At the PBEsol ΔSCF on HSE06 geometries level, a Ge atom (bonded to 3 Si at 2.37 to 2.41 Å and 1 Ge at 2.44 Å; 3.8 Å from the defect's centre; 4.9 Å into the Si0.5Ge0.5 from the interface) at a Ge vacancy (charge -1; spin moment 1 μB; 2.1 Å into the Si0.5Ge0.5 from the interface) in a stack of Si₀.₅Ge₀.₅ grown pseudomorphically on Si(001) (remark: atoms' shifts narrowly missed their lab check; one small model of the interface; the mean of any spin-split line) shows a Ge 2p core-level shift relative to the same atom in the defect-free structure of -0.28 eV.